Calculated properties

## Cs₂NpBr₂Cl₄ (I4/mmm)
r²SCAN+U results
average net Bader charge per Cs atom: 0.89 e
average net Bader charge per Np atom: 2.27 e
average net Bader charge per Br atom: -0.65 e
average net Bader charge per Cl atom: -0.69 e

## Hf6Zn5Al (Immm)
r²SCAN results
average net Bader charge per Hf atom: 0.98 e
average net Bader charge per Zn atom: -1.00 e
average net Bader charge per Al atom: -0.91 e

## RbNa₂LiCl₄ (Cmcm)
r²SCAN+rVV10 results
average net Bader charge per Rb atom: 0.86 e
average net Bader charge per Na atom: 0.88 e
average net Bader charge per Li atom: 0.89 e
average net Bader charge per Cl atom: -0.88 e

## LiTlPaCl₆ (P3̄1c)
r²SCAN+rVV10 results
average net Bader charge per Li atom: 0.92 e
average net Bader charge per Tl atom: 0.80 e
average net Bader charge per Pa atom: 2.50 e
average net Bader charge per Cl atom: -0.70 e

## TmRe₂ (P6₃/mmc)
r²SCAN results
average net Bader charge per Tm atom: 1.54 e
average net Bader charge per Re atom: -0.77 e

## Ba2Au6InGe (C2/m)
r²SCAN results
average net Bader charge per Ba atom: 1.42 e
average net Bader charge per Au atom: -0.62 e
average net Bader charge per In atom: 0.56 e
average net Bader charge per Ge atom: 0.35 e

## Ca2Ni2Zn (C2/c)
r²SCAN results
average net Bader charge per Ca atom: 1.28 e
average net Bader charge per Ni atom: -1.01 e
average net Bader charge per Zn atom: -0.53 e

## Ba₂PtAu₃ (Pmm2)
r²SCAN results
average net Bader charge per Ba atom: 1.38 e
average net Bader charge per Pt atom: -0.86 e
average net Bader charge per Au atom: -0.63 e

## K₃Y₂NpTe₆ (C2/m)
r²SCAN+rVV10 results
average net Bader charge per K atom: 0.79 e
average net Bader charge per Y atom: 1.88 e
average net Bader charge per Np atom: 1.69 e
average net Bader charge per Te atom: -1.31 e

## Ba₂ZnF₇ (C2/c)
r²SCAN results
average net Bader charge per Ba atom: 1.74 e
average net Bader charge per Zn atom: 1.63 e
average net Bader charge per F atom: -0.73 e

## GaHfSe (P4/nmm)
r²SCAN results
average net Bader charge per Ga atom: -0.56 e
average net Bader charge per Hf atom: 1.71 e
average net Bader charge per Se atom: -1.15 e

## vanadium dioxide fluoride (P3₁)
r²SCAN results
average net Bader charge per V atom: 2.39 e
average net Bader charge per O atom: -0.86 e
average net Bader charge per F atom: -0.68 e

## Fr₂InBr₅ (I4mm)
r²SCAN+rVV10 results
average net Bader charge per Fr atom: 0.87 e
average net Bader charge per In atom: 1.47 e
average net Bader charge per Br atom: -0.64 e

## vanadium metal (Pmma)
r²SCAN results
average net Bader charge per V atom: 0.00 e

## Tl2PuSnSe4 (P2/m)
r²SCAN+rVV10 results
average net Bader charge per Tl atom: 0.55 e
average net Bader charge per Pu atom: 1.76 e
average net Bader charge per Sn atom: 1.01 e
average net Bader charge per Se atom: -0.97 e

## Y₄CuC₂S (P6̄m2)
r²SCAN results
average net Bader charge per Y atom: 1.79 e
average net Bader charge per Cu atom: -1.11 e
average net Bader charge per C atom: -2.28 e
average net Bader charge per S atom: -1.47 e

## Mg₃FePd₁₂ (P4/mmm)
r²SCAN results
average net Bader charge per Mg atom: 1.62 e
average net Bader charge per Fe atom: 0.86 e
average net Bader charge per Pd atom: -0.48 e

## Mg5Rh2Zn5 (C2/m)
r²SCAN results
average net Bader charge per Mg atom: 1.54 e
average net Bader charge per Rh atom: -1.73 e
average net Bader charge per Zn atom: -0.85 e

## Mg₄RhIn₃ (P4/mmm)
r²SCAN results
average net Bader charge per Mg atom: 1.49 e
average net Bader charge per Rh atom: -2.23 e
average net Bader charge per In atom: -1.25 e

## LaCo3Si2 (Imma)
r²SCAN results
average net Bader charge per La atom: 1.40 e
average net Bader charge per Co atom: -0.52 e
average net Bader charge per Si atom: 0.08 e

## LiRhP (P4/nmm)
r²SCAN results
average net Bader charge per Li atom: 0.88 e
average net Bader charge per Rh atom: -0.29 e
average net Bader charge per P atom: -0.58 e

## C₁₁H₇Br₂N₅O₆ (P1̄)
r²SCAN+rVV10 results
average net Bader charge per C atom: 0.48 e
average net Bader charge per H atom: 0.32 e
average net Bader charge per O atom: -0.73 e
average net Bader charge per N atom: -0.63 e
average net Bader charge per Br atom: -0.03 e

## Ti₂Ni₄GaAl (P4/mmm)
r²SCAN results
average net Bader charge per Ti atom: 1.41 e
average net Bader charge per Ni atom: -1.11 e
average net Bader charge per Ga atom: -0.02 e
average net Bader charge per Al atom: 1.62 e

## Ba₂Mn₂OSe₂F₂ (I4/mmm)
r²SCAN results
average net Bader charge per Ba atom: 1.59 e
average net Bader charge per Mn atom: 1.27 e
average net Bader charge per O atom: -1.41 e
average net Bader charge per Se atom: -1.30 e
average net Bader charge per F atom: -0.85 e

## LaCo₆Ga₆ (Immm)
r²SCAN results
average net Bader charge per La atom: 1.39 e
average net Bader charge per Co atom: -0.16 e
average net Bader charge per Ga atom: -0.07 e

## Sc₃Zn₂Ga (P3̄m1)
r²SCAN results
average net Bader charge per Sc atom: 1.43 e
average net Bader charge per Zn atom: -1.29 e
average net Bader charge per Ga atom: -1.71 e

## Hf₂Pd₉Zn (P4/mmm)
r²SCAN results
average net Bader charge per Hf atom: 1.85 e
average net Bader charge per Pd atom: -0.47 e
average net Bader charge per Zn atom: 0.52 e

## BaAgSb (P6̄m2)
r²SCAN+rVV10 results
average net Bader charge per Ba atom: 1.33 e
average net Bader charge per Ag atom: -0.38 e
average net Bader charge per Sb atom: -0.95 e

## LaAg2 (Imma)
r²SCAN results
average net Bader charge per La atom: 1.45 e
average net Bader charge per Ag atom: -0.73 e

## Sc₆PdP₂Se₃ (C2/m)
r²SCAN results
average net Bader charge per Sc atom: 1.65 e
average net Bader charge per Pd atom: -1.74 e
average net Bader charge per P atom: -1.91 e
average net Bader charge per Se atom: -1.44 e

## ScTi₂Pd₉ (P4/mmm)
r²SCAN results
average net Bader charge per Sc atom: 1.66 e
average net Bader charge per Ti atom: 1.59 e
average net Bader charge per Pd atom: -0.54 e

## Nb6Ru5Pt (C2/m)
r²SCAN results
average net Bader charge per Nb atom: 1.11 e
average net Bader charge per Ru atom: -1.04 e
average net Bader charge per Pt atom: -1.49 e